amorphous SiO2, one Cl2 molecule, at one cell's lowest site, centred 3 Å from the nearest atom of the undisturbed glass, closest contact Cl to O 2.80 Å, at rest | r2SCAN+rVV10 (remark: a learned potential made the glass) | net Bader charge on the molecule 0.00 e | molecular bond length d 1.980 Å | maximum host-atom displacement 0.09 Å | strain energy E_strain of the host glass 0.04 eV